{"compound": "TiFe14Al", "space_group": "Cmmm", "method": "DFT (r2SCAN)", "enthalpy of formation [eV atom⁻¹]": -0.08}
{"compound": "barium diiodide", "space_group": "Fm-3m", "method": "DFT (r2SCAN)", "density ρ [g/cm3]": 4.51, "cohesion energy [eV atom⁻¹]": 3.60, "observed": "BaI2 (Pnma): density = 5.15 g/cm³ (printed as specific gravity), cohesive energy = 237 kcal/mol"}